| compound | system | functional | remark | result |
|---|---|---|---|---|
| AlCl3/α-cristobalite SiO2(101) with 4.9 NH2 nm⁻² | associative (non-dissociative) adsorption at 0.61 nm⁻² | ωB97M-V//r2SCAN+rVV10 | not checked against measurements; counts from the monomer, though the vapour can be largely dimers; the surface is metastable, as it has a lower form | Ead (negative values indicate attraction to the surface) -2.30 eV |
| the gas-phase reaction Al(Me-amd)(CH3)2 → Al(Me-amd)(CH3) + CH3 | Me-amd: N,N'-dimethylacetamidinate | r2SCAN-D4//PBE0-D3(BJ) | not checked against measurements | molar reaction enthalpy at 298 K 328.5 kJ/mol |
| otherwise clean Si(001)-(2×1) surface | reaction AsH2* → AsH* + H* (decomposition of an adsorbed fragment; the group's H moves to a surface Si atom that is two bonds from its site, and its As atom bonds to a surface Si atom that is two bonds from its site) at the two atoms of one dimer (Si-AsH2 and Si-H), slab model with a 2.36 nm² lateral cell | RPBE//r2SCAN+rVV10 | not checked against measurements; a bare dimer is flat rather than buckled in some state; its electronic state is in doubt | ΔrE -0.40 eV |
| interstitial H near the interface of Si3N4 on the polar faces of GaN | 2.5 Å into the amorphous Si3N4 from interface 2, the N face, (000-1), of GaN against Si3N4, bonded to 1 N at charge +1, bonded to 1 Si at charge -1, Fermi level at the VBM of GaN, against H2 molecules | r²SCAN | one site in one model; the H stays a proton, with its electrons on the stack's own atoms; not checked against measurements | E_f (q = 0) 0.58 eV |